DFT results

DFT (r2SCAN) predicts that TiPd6Au5 in Cmmm has a field gradient Vzz (Ti) of 0.63 ×10²¹ V/m², a field gradient's asymmetry (Ti) of 0.07, a quadrupole coupling size (Ti) of 3.78 MHz and a highest NQR line (Ti) of 0.809 MHz.
DFT (r2SCAN) predicts that Ba8Bi4Zr3O24 in I4/mmm has a field gradient Vzz (Ba) of -2.87 ×10²¹ V/m², a field gradient's asymmetry (Ba) of 0.14, a quadrupole coupling size (Ba) of 16.4 MHz and a highest NQR line (Ba) of 8.22 MHz.
DFT (r2SCAN) predicts that Ta2NbV in P4/mmm has a field gradient Vzz (Ta) of -0.46 ×10²¹ V/m², a field gradient's asymmetry (Ta) of 0.00, a quadrupole coupling size (Ta) of 35.6 MHz, a highest NQR line (Ta) of 7.63 MHz, a field gradient Vzz (Nb) of -1.95 ×10²¹ V/m² and a field gradient's asymmetry (Nb) of 0.00.
DFT (r2SCAN) gives tetragonal Ni2TiZn in P4/mmm a field gradient Vzz (Ti) of 0.64 ×10²¹ V/m², a field gradient's asymmetry (Ti) of 0.00, a quadrupole coupling size (Ti) of 3.82 MHz, a highest NQR line (Ti) of 0.819 MHz, a field gradient Vzz (Ni) of -1.17 ×10²¹ V/m² and a field gradient's asymmetry (Ni) of 0.00.
r2SCAN+rVV10 predicts that TlBiSnTe3 in P21/m has a field gradient Vzz (Sn) of -9.89 ×10²¹ V/m² and a field gradient's asymmetry (Sn) of 0.86.
DFT (r2SCAN) predicts that tetragonal Al3Ga4MgSr2 in P-4m2 has a field gradient Vzz (Sr) of 2.07 ×10²¹ V/m², a field gradient's asymmetry (Sr) of 0.76, a quadrupole coupling size (Sr) of 15.3 MHz, a highest NQR line (Sr) of 2.42 MHz, a field gradient Vzz (Mg) of -0.95 ×10²¹ V/m² and a field gradient's asymmetry (Mg) of 0.00.
r2SCAN+U predicts that MgFeVO4 in P41 has a field gradient Vzz (V) of -7.48 ×10²¹ V/m², a field gradient's asymmetry (V) of 0.14, a quadrupole coupling size (V) of 9.41 MHz and a highest NQR line (V) of 2.01 MHz.
DFT (r2SCAN) gives cubic PdPt4Y in F-43m a field gradient Vzz (Y) of 0.00 ×10²¹ V/m² and a field gradient Vzz (Pd) of 0.00 ×10²¹ V/m².